DFT results

When KAgZrS3 (space group P21/m) is calculated with r2SCAN meta-GGA, the average electron effective mass is 1.00 mₑ.
When ordered Ta3Ga0.5Al0.5 (space group R-3) is calculated with r2SCAN meta-GGA, the enthalpy of formation is -0.1 eV/atom.
When Ca3Ru4Ge4 (space group I-43m) is calculated with r2SCAN meta-GGA, the imaginary part of the interband dielectric function at 3 eV is 12 and the imaginary part of the interband dielectric function at 5 eV is 11.
We ran r2SCAN meta-GGA on CaSn(PO4)2 (space group C2/m) and found that its band gap pressure coefficient is 66.1 meV/GPa, its calculated ∂Eg/∂(ln V) is -4.51 eV, its calculated rate of change of the minimum vertical gap with the natural logarithm of volume is -4.46 eV and its bulk modulus B is 68.2 GPa.
When MoRh2Al8 (space group Immm) is calculated with r2SCAN meta-GGA, the mean Bader basin volume V_Bader of Mo is 26.8 Å³, the mean Bader basin volume V_Bader of Rh is 32.6 Å³ and the mean Bader basin volume V_Bader of Al is 9.2 Å³.
We ran r2SCAN meta-GGA on Dy2Tl (space group Pmmn) and found that its total spin moment without the 4f contribution (with SOC) is 0.88 μB per formula unit.
When ScZr12In3 (space group P4/mmm) is calculated with r2SCAN meta-GGA, the R at λ = 450 nm is 53 %, the R at λ = 550 nm is 56 %, the R at λ = 633 nm is 60 % and the R at λ = 650 nm is 60 %.
We ran r2SCAN+U on AcCrAsO6 (space group C2) and found that its m*_DOS (electrons) is 15 mₑ, its conduction-band effective DOS at 300 K is 1.4e+21 cm^-3, its energy offset of the next same-spin conduction band is 0.00 eV, its mh is 5.3 mₑ, its DOS effective mass m*_DOS (holes) is 4.5 mₑ and its effective density of states in the valence band at 300 K is 2.4e+20 cm^-3.
We ran HSE06 hybrid DFT on Sr4Al6MoO16 (space group I-4m2) and found that its calculated band gap is 5.1 eV.
When In6ReO12 (space group R-3) is calculated with r2SCAN meta-GGA, the m*_DOS (electrons) is 7.8 mₑ, the conduction-band effective DOS at 300 K is 5.5e+20 cm^-3, the energy offset of the next same-spin conduction band is 0.00 eV, the mh is 13 mₑ, the DOS effective mass m*_DOS (holes) is 9.7 mₑ and the effective density of states in the valence band at 300 K is 7.6e+20 cm^-3.
We ran r2SCAN+U on BaCo(SO4)2 (space group P-1) and found that its enthalpy of formation is -2.0 eV/atom.
We ran HSE06 hybrid DFT on TlWBr3Cl3 (space group Cm) and found that its calculated band gap is 1.0 eV.
When Mg2MnBr6 (space group P-31m) is calculated with r2SCAN+U+rVV10, the elastic tensor component C11 is 62.8 GPa, the elastic tensor component C12 is 18.3 GPa, the elastic tensor component C13 is 7.8 GPa, the elastic tensor component C33 is 24.5 GPa, the elastic tensor component C44 is 5.9 GPa and the elastic tensor component C15 is 1.6 GPa.
When YPtIn2 (space group Cmcm) is calculated with r2SCAN meta-GGA, the indium 5p occupation number per atom is 2.2 and the occupied In 5p band center relative to the Fermi level is -3.07 eV.
When NaAlNpO5 (space group C2/c) is calculated with HSE06 hybrid DFT, the calculated minimum direct energy gap is 3.80 eV.
When BaPtAuSb2 (space group P21/m) is calculated with r2SCAN+rVV10, the Drude plasma frequency is 3.97 eV, the root mean square (RMS) electron velocity on the Fermi surface is 6.86 ×10⁵ m/s, the ρλ is 22.9 ×10⁻¹⁶ Ω m², the lowest Drude plasma frequency is 2.86 eV, the maximum Drude plasma frequency is 4.56 eV and the ρλ product along the best axis is 17.7 ×10⁻¹⁶ Ω m².